Simulation summary

formula; space group; system; functional; remark; result
monoclinic HfO2; P21/c; Ba on Hf's site next to C on O's site; HSE06; Ba_Hf–C_O(-1) is lower with its parts further apart; pair binding energy (positive means attraction) for Ba_Hf²⁻ + C_O⁺ ⇌ (Ba_Hf–C_O)⁻ 1.95 eV
C2H3CuN4S; P21/c, monoclinic; hole-type charge carriers; HSE06 with spin–orbit coupling; The holes are so heavy that they may hop rather than move in bands, which the calculation assumes; "peak thermoelectric power factor per relaxation time at room temperature 12 ×10¹⁰ W/(m K² s); peak thermoelectric power factor per relaxation time at 600 K 13 ×10¹⁰ W/(m K² s); peak thermoelectric power factor per relaxation time at 900 K 12 ×10¹⁰ W/(m K² s)"
BiTeCl on GaSe; -; -; r²SCAN+rVV10 with HSE06 band edges; this method failed a lab check: barrier for holes; valence band offset of GaSe with respect to BiTeCl 0.820 eV
Cl6 Cs1 Os1; R-3m, rhombohedral; 189Os Mössbauer parameters; r²SCAN+rVV10; -; "electric quadrupole interaction parameter eQV_zz for osmium 0.83 mm/s; principal component of the electric field gradient at the osmium site 1.16 ×10²¹ V/m²; EFG asymmetry parameter η at the Os site 0.00"
Ca1 Ge1 Pt1; Pnma, orthorhombic; -; r2SCAN; -; "principal component of the electric field gradient at the platinum site 19.8 ×10²¹ V/m²; EFG asymmetry parameter η at the Pt site 0.27"
MgFeAl9; P63/mmc; -; r2SCAN; The state that began with all its spins parallel has lost its moments, and lies 6.2 meV per spin above this order in r2SCAN, which is far less than parallel spins do in the model. So its spins don't follow the model, and none of these values can be relied on; "Néel temperature 194 K; magnetic transition temperature (MFA) 216 K; Curie-Weiss temperature θCW -69 K; magnon bandwidth W 263 meV; maximum magnon propagation speed 150 km/s"
Bi2 S2 Te1; R3m, rhombohedral; Pb on the Bi site (PbBi), Wyck. 3a, frac. coords. 0 0 0.21; HSE06; -; "charge-state transition level (3+/-) referenced to the VBM 0.24 eV; charge-state transition level (3+/-) under the CBM 0.91 eV"
Ag3 Cu1 F7; Cc, monoclinic; -; r²SCAN+U; -; magnetic moment per atom 0.00 Bohr magnetons per atom
Li3AlF6; Pna21; interstitial F, in the growth that favours it most; r²SCAN with HSE06 band edges; -; defect formation energy with EF halfway between the VBM and CBM -0.13 eV
C2 Pt1 Sc4; Cmcm, orthorhombic; -; r2SCAN; -; "principal component of the electric field gradient at the platinum site 9.06 ×10²¹ V/m²; EFG asymmetry parameter η at the Pt site 0.62"
R-3m GeSb2Te4(0001) on Pbam Ca2SnO4(010); -; -; r²SCAN+rVV10 with HSE06 band edges; this method missed its lab check; conduction band offset of GeSb2Te4 with respect to Ca2SnO4 -1.77 eV
double perovskite Ba2YSbO6; Fm-3m; Y vacancy; r²SCAN with HSE06 band edges; -; "charge-state transition level (3+/2+) referenced to the VBM 0.34 eV; charge-state transition level (2+/+) referenced to the VBM 0.88 eV; charge-state transition level (+/0) referenced to the VBM 1.11 eV; charge-state transition level (+/0) under the CBM 4.61 eV"
As2 Hg1 Rb4; R-3m, rhombohedral; -; r²SCAN+rVV10; -; "principal component of the electric field gradient at the mercury site -70.2 ×10²¹ V/m²; EFG asymmetry parameter η at the Hg site 0.00; absolute value of the nuclear quadrupole coupling constant of mercury 657 MHz; frequency of the uppermost Hg NQR line 329 MHz"
Ir1 Rh2 W1; Ama2, orthorhombic; 193Ir Mössbauer parameters; r2SCAN; -; "electric quadrupole splitting at the iridium nucleus -1.11 mm/s; principal component of the electric field gradient at the iridium site -7.09 ×10²¹ V/m²; EFG asymmetry parameter η at the Ir site 0.26"
Cu2 La2 Pt1; C2/m, monoclinic; -; r2SCAN; -; "principal component of the electric field gradient at the platinum site -28.1 ×10²¹ V/m²; EFG asymmetry parameter η at the Pt site 0.98"
Cu17In2; R-3m; neutral In vacancy, In-rich; r2SCAN; ends as another defect, in which one Cu atom has moved into the empty site; defect formation energy 1.54 eV
C4 Ca2 Co5; Fmmm, orthorhombic; -; r²SCAN with spin–orbit coupling; -; "anisotropy constant K 0.25 MJ/m³; magnetic anisotropy energy (MAE) 0.037 meV per magnetic atom"
Ir2 Mg2 Rh1 Sn1 Y3; Amm2, orthorhombic; -; r2SCAN; -; EFG asymmetry parameter η at the Rh site 0.19
BiMnO3; C2/c; -; HSE06, corrected for spin-orbit coupling; -; ΔEf -1.38 eV atom⁻¹
Ag4 Cd1 Ge2 S7; Cc, monoclinic; hole-type charge carriers; r²SCAN with spin–orbit coupling; The undoped crystal's own electrons and holes change the coefficient by 10 μV/K or more up to 10¹⁸ per cm³ at 900 K, and the second set's often at heavier doping and lower temperature too. Those values hang on the gap, and on giving electrons and holes the same relaxation time. r2SCAN usually makes a gap too narrow. HSE06 gives these bands a gap of 1.85 eV; peak thermoelectric power factor per relaxation time at 900 K 9.8 ×10¹⁰ W/(m K² s)
MoCr2Rh5; I4/mmm; -; r²SCAN with spin–orbit coupling; -; "orbital contribution to the Cr magnetic moment with spins oriented along the c axis -0.004 μB; chromium orbital moment m_orb for S ∥ a 0.005 μB"
LaInO3(001) with a cubic GeTe(110) overlayer; -; -; r²SCAN+rVV10 with HSE06 band edges; this method missed its lab check; conduction band offset of GeTe with respect to LaInO3 -1.22 eV
amorphous Sb29Ge27Te36Se8; -; -; r²SCAN with HSE06's shift; "a learned potential made the glass; this method failed a lab check: Tauc gap, between like materials"; calculated Eg (Tauc) 0.488 eV
Ba3Sr2Ir; C2/c; -; r²SCAN+rVV10; -; "absolute value of the nuclear quadrupole coupling constant of iridium 208 MHz; frequency of the uppermost Ir NQR line 113 MHz"